Simulation summary

Compound & Space group & System & Method & Remark & Result \\
\hline
rhombohedral AgSc8In7F48 & R-3 & - & DFT (r2SCAN) & - & shear modulus 23 GPa; Young's modulus 45 GPa \\
triclinic CuFeO3 & P-1 & - & r²SCAN+U+rVV10 & - & formation energy -1.09 eV per atom \\
orthorhombic ordered Ga0.2Al0.8Sb & Imm2 & - & DFT (r2SCAN) & - & density 4.45 g/cm³; energy above competing phases 2 meV/atom; cohesive energy 3.25 eV/atom \\
tangeite (CaCuVO4(OH)) & - & - & DFT (r2SCAN) & - & formation energy -2.20 eV per atom \\
α-GaGeTe & - & - & optB86b-vdW & - & net magnetic moment 0.00 μB per atom \\
tetragonal Dy5Bi4Te & I4/m & - & DFT (r2SCAN) & 4f moments left out & net magnetic moment 0.00 μB per atom \\
Ag2Ga2TeS3 & C2 & - & an optimally tuned hybrid with spin-orbit coupling & - & calculated band gap 2.31 eV \\
tetragonal YCoBN & P4/nmm & - & DFT (r2SCAN) & - & density 6.40 g/cm³; energy above competing phases -6 meV/atom; cohesive energy 6.11 eV/atom; states at Fermi level 0.23 per eV per atom \\
monoclinic Cd(C4H4N2)(SCN)2 & C2/m & - & r²SCAN+D4 & - & density 2.19 g/cm³; energy above competing phases 263 meV/atom \\
tetragonal V3B2 & P4/mbm & F interstitial & DFT (r2SCAN) & - & binding energy of one added F atom -0.37 eV; volume that one added F atom takes up 9.1 Å³; change of the cell's net moment with one F atom added 0.00 μB \\
orthorhombic LiCuSe2 & Pnnm & - & r²SCAN+rVV10 & - & density 5.07 g/cm³; energy above competing phases 40 meV/atom; cohesive energy 3.38 eV/atom \\
Sr3TeO6 & R-3 & - & DFT (r2SCAN) & - & density 5.39 g/cm³; energy above competing phases 20 meV/atom; cohesive energy 5.01 eV/atom \\